Computed values

| Formula | Space group | Functional | Result |
|---|---|---|---|
| Li₂CuSb | Cmcm | hybrid DFT (HSE06) | free path beyond which half of the heat is carried at 300 K by the Boltzmann equation in HSE06 22.2 nm; share of the heat-carrying phonons' scattering that is by four-phonon collisions in HSE06 at 300 K 11 % |
| CaCuPt₂O₆ | C2/m | hybrid DFT (HSE06) | free path beyond which half of the heat is carried at 300 K by the Boltzmann equation in HSE06 64.8 nm; share of the heat-carrying phonons' scattering that is by four-phonon collisions at 300 K by the Boltzmann equation in HSE06 4.8 % |
| ScCr(BO₃)₂ | R-3 | hybrid DFT (HSE06) | free path beyond which half of the heat is carried at 300 K by the Boltzmann equation in HSE06 49.4 nm; share of the heat-carrying phonons' scattering that is by four-phonon collisions at 300 K by the Boltzmann equation in HSE06 3.3 %; rise in the lattice thermal conductivity in HSE06 at 300 K with one isotope of each element 1.1 % |
| NiSb₂O₄ | P4₂/mbc | hybrid DFT (HSE06) | free path beyond which half of the heat is carried at 300 K by the Boltzmann equation in HSE06 17.8 nm; share of the heat-carrying phonons' scattering that is by four-phonon collisions at 300 K by the Boltzmann equation in HSE06 19.8 % |
| SrCuF₄ | I4/mcm | hybrid DFT (HSE06) | free path beyond which half of the heat is carried at 300 K by the Boltzmann equation in HSE06 27.6 nm; share of the heat-carrying phonons' scattering that is by four-phonon collisions at 300 K by the Boltzmann equation in HSE06 13.0 % |
| FePt₂SbO₈ | P2 | hybrid DFT (HSE06) | free path beyond which half of the heat is carried at 300 K by the Boltzmann equation in HSE06 126.2 nm; share of the heat-carrying phonons' scattering that is by four-phonon collisions at 300 K by the Boltzmann equation in HSE06 2.2 % |
| Gd₂WO₆ | P2₁2₁2₁ | hybrid DFT (HSE06) | free path beyond which half of the heat is carried at 300 K by the Boltzmann equation in HSE06 45.4 nm; share of the heat-carrying phonons' scattering that is by four-phonon collisions at 300 K by the Boltzmann equation in HSE06 3.8 % |